crystal & symmetry & method & shear elastic modulus [GPa] & elastic modulus [GPa] \\
\hline
USi3 & Pm-3m & PBEsol & 109 & 262 \\
B19 MoIr & Pmma & r2SCAN & 184 & 465 \\
CaCu6O8 & C2/m & r2SCAN+U+rVV10 & 40 & 106 \\
SrB2O3F2 & P21/c & r2SCAN & 63 & 156 \\
Fe2P-type Mn2P & P-62m & r2SCAN & 87 & 207 \\
AlAsO4 & P2/c & r2SCAN & 157 & 389 \\
Al6KO2N5 & P-4m2 & r2SCAN+rVV10 & 78 & 199 \\
Cr2GeN & Cmcm & r2SCAN & 82 & 209 \\
Cu8Pt & P-3m1 & r2SCAN & 64 & 172 \\
2H-MnBaO3 & P63/mmc & r2SCAN+U & 26 & 72 \\
ThCe2PbGe4O16 & P1 & r2SCAN & 44 & 119 \\
Al7Co8Y9 & Pm & r2SCAN & 40 & 102 \\
Al6Zr3Ge & Cmmm & r2SCAN & 65 & 160 \\
HgPt4Te3 & Pm & r2SCAN & 13 & 37 \\
SnSiI8 & P213 & r2SCAN+rVV10 & 5 & 13 \\
AgZrHfH3 & P4/nmm & r2SCAN & 36 & 100 \\
Bi5Se8 & R-3m & r2SCAN+rVV10 & 14 & 36 \\
PtNb & Pmmm & r2SCAN & 84 & 224 \\
PbSiO4 & I41/amd & r2SCAN & 67 & 178 \\
TaZr2 & P-3m1 & r2SCAN & 22 & 63 \\
Cr17FeSi36 & P4/mmm & r2SCAN & 180 & 421 \\
Sc6MgC2O6 & Fm-3m & r2SCAN & 135 & 322 \\
ZnGa2SnN4 & I-42m & r2SCAN & 88 & 226 \\
Ti2Pb3O7 & Pmm2 & r2SCAN+rVV10 & 39 & 99 \\